First-principles data

1. intermetallic YCuAg in Cmcm: PET-OMat-S (machine-learned potential) G_VRH 24.53 GPa, Young's modulus E in the Hill approximation 66.43 GPa, Poisson's ratio ν_H in the Hill approximation 0.354, longitudinal sound speed in the polycrystalline material 3.877 km s⁻¹, polycrystalline transverse sound velocity 1.844 km s⁻¹, θ_D from the mean sound velocity 227.6 K
2. intermetallic Pt8Ag in I4/mmm: r²SCAN a-axis lattice constant 8.376 Å, c 3.960 Å, ρ_calc 19.95 g cm⁻³, mean nearest-neighbour distance 2.789 Å, average distance d_avg from Pt to the 12 nearest atoms 2.795 Å
3. lanthanum palladium indium silicide LaPdIn2Si in Imm2: vdW-DF3-opt2 D(E) averaged from about 0.2 eV below to about 0.2 eV above E_F 0.260 states/eV per atom
4. Hg2Zn2Se3Te in Cm, ε_biax = +2.4% in the (001) plane: BEEF-vdW strain energy per atom 5.531 meV per atom, mean biaxial stress (tension positive) 1.282 GPa
5. ScSbTi4O11 in Cm: r²SCAN min. optical phonon freq. at Γ (imag. as negative) -137.9 1/cm, mean electronic dielectric constant ε_∞ 5.743, static refractive index n(0) averaged over directions 2.396
6. lithium barium selenide Li2BaSe2 in P-3m1: r²SCAN cell volume per atom 25.6 Å^3/atom
7. intermetallic CuIn2 in Fm-3m: LDA formation energy from the elements -0.06 eV/atom
8. potassium aluminum selenide KAlSe2 in I-42d: PBEsol electron effective mass 0.25 m_e
9. TaNb3C2As2 in P3m1, cell parameters taken from TaNb3C2P2: HSE12+SOC D(E) averaged from about 0.2 eV below to about 0.2 eV above E_F 0.240 states/eV per atom
10. IrNiSi2 in Pmn21: r²SCAN D(E) averaged from about 0.2 eV below to about 0.2 eV above E_F 0.154 states/eV per atom
11. intermetallic Ti6NbMo2Ni3 in Cmmm: r²SCAN ρ_calc 6.987 g cm⁻³, mean nearest-neighbour distance 2.650 Å, a-axis lattice constant 4.411 Å, length of lattice vector b 13.24 Å, c 6.089 Å, average distance d_avg from Nb to the 14 nearest atoms 2.876 Å
12. CdCN2 in I-4m2: PBEsol direction-averaged hole mass m_h (harmonic mean) 0.895 m_e, G_VRH 9.52 GPa, Young's modulus E in the Hill approximation 27.23 GPa, elastic tensor component C11 83.28 GPa, elastic tensor component C12 24.46 GPa